DFT results

| Formula | Symmetry | Case | Functional | Remark | Result |
|---|---|---|---|---|---|
| trirutile Ta₂ZnO₆ | - | (1 1 0) surface plane | r2SCAN meta-GGA | - | semilocal electron affinity χ = E_vac − E_C 4.18 eV; semi-local DFT ionization potential (IP) 7.63 eV |
| BaTl2Sb | P4mm | - | r2SCAN+rVV10 | - | bulk modulus K 31 GPa |
| AcTe | Fm3̄m | - | DFT-LDA | - | enthalpy of formation -1.5 eV/atom |
| Ba24NbMo7O48 | P1 | - | r2SCAN meta-GGA | - | calculated density 6.15 g/cc; energy above the convex hull of competing phases 11 meV atom⁻¹; E_coh 5.71 eV/atom |
| Ni₇Co₄Fe | P1̄ | (0 0 1) surface plane, slab: large | RPBE | - | adsorption energy of CO calculated with the RPBE functional -1.42 eV |
| TaHfSe | P4/nmm | - | r2SCAN+D4 | - | enthalpy of formation -0.9 eV/atom |
| CdBeSe2 | Pna21 | - | r2SCAN+rVV10 | - | bulk modulus K 66 GPa |
| ZnSc₆Te₂ | P6̄2m | - | r2SCAN meta-GGA | - | enthalpy of formation -0.7 eV/atom |
| MoLaO₅ | P2₁/c | (1 0 2) surface plane | r2SCAN meta-GGA | - | surface energy per unit area 0.5 J m-2 |
| Ag₃CsTe₂ | C2/m | - | HSE06 hybrid DFT | - | computed E_g^dir 1.08 eV |
| Co₅MgSc₁₂ | Immm | (1 0 1) surface plane | r2SCAN meta-GGA | perhaps lowered by a distortion | surface energy per unit area 1.4 J m-2 |
| MnPaGe | C2/m | (1 0 0) surface plane, spin-restricted | r2SCAN meta-GGA | - | surface energy per unit area 1.0 J m-2 |
| Ga₂Co₃Mn₃ | Pmmm | - | r2SCAN meta-GGA | - | G-modulus 58 GPa; modulus of elasticity in tension 146 GPa |
| IrU | Cmcm | - | r2SCAN meta-GGA | - | Fermi velocity (RMS average) 2.35 10⁵ m/s; Drude plasma frequency for E ∥ a 3.24 eV; b-axis plasma frequency 2.35 eV; plasma frequency for light polarized along c 3.71 eV |
| Pd₃Mg₅ | I4/mcm | (4 1 1) surface plane | r2SCAN+rVV10 | - | surface energy per unit area 1.2 J m-2 |
| HfCoAs | Pnma | - | HSE06 hybrid DFT | - | computed bandgap energy 0.0 eV |
| LiNaO | P4/nmm | - | r2SCAN meta-GGA | - | calculated density 2.57 g/cc; energy above the convex hull of competing phases 8 meV atom⁻¹; E_coh 3.49 eV/atom |
| Al₆MgO₁₀ | Cm | - | r2SCAN meta-GGA | - | ε_elec from r2SCAN 2.95 |
| Ti6Co7 | R-3m | - | r2SCAN meta-GGA | - | average volume per atom 13 Å³ per atom |
| C14 SrMg2 | P63/mmc | - | r2SCAN meta-GGA | - | calculated density 2.40 g/cc; energy above the convex hull of competing phases -40 meV atom⁻¹; E_coh 1.85 eV/atom; total DOS at the Fermi energy 0.67 per eV per atom |
| Al₃Pd₂U | P6/mmm | neutral vacant Al site | r2SCAN meta-GGA | - | vacancy-induced change in total magnetic moment 0.00 Bohr magnetons |
| InAu₃Ca₃ | Pnma | - | r2SCAN+rVV10 | - | bulk modulus K 60 GPa |
| Th₂Se₅ | Pbcn | Te incorporated on the Th sublattice | the study of a defect (r2SCAN, against HSE06's band edges) | - | defect formation energy at mid-gap under the most favorable growth conditions 1.76 eV |
| Pt₅TaTi₂ | Ibam | (0 1 1) surface plane | r2SCAN meta-GGA | - | vacuum work function 4.9 eV |
| Al₉Co₃Y₂ | Cmcm | (0 1 0) surface plane, spin-restricted | r2SCAN meta-GGA | - | surface energy per unit area 1.7 J m-2 |
| Al₃Th₂Si | Pmm2 | - | r2SCAN meta-GGA | - | enthalpy of formation -0.5 eV/atom |
| Ni2N | P4/mmm | (211) surface, no spin | r2SCAN meta-GGA | - | vacuum work function 5.0 eV |
| RhBi₇Si₈O₂₈ | P1 | - | r2SCAN meta-GGA | - | calculated density 6.44 g/cc; energy above the convex hull of competing phases 67 meV atom⁻¹; E_coh 5.34 eV/atom |
| tetragonal Ni₃P | - | He interstitial | r2SCAN meta-GGA | in a cell of 32 atoms | interstitial helium binding energy -3.91 eV; excess volume of the cell with one added He atom over the pristine cell 7.1 Å3 |
| Al₂Ba₅Sb₆ | Pbam | - | r2SCAN+rVV10 | - | enthalpy of formation -1.0 eV/atom |
| Ni₃Lu₂Si | P6₃/mmc | (0001) surface plane, spin-restricted | r2SCAN meta-GGA | - | surface energy per unit area 1.9 J m-2 |
| Ni₇Fe₂Gd₃ | R3̄m | (0001) surface plane, slab: large | RPBE | - | adsorption energy of H₂O calculated with the RPBE functional -0.59 eV; adsorption energy of NH₃ calculated with the RPBE functional -0.67 eV; difference in adsorption energies ΔΔE_ads(H₂O − NH₃) at the RPBE level 0.078 eV |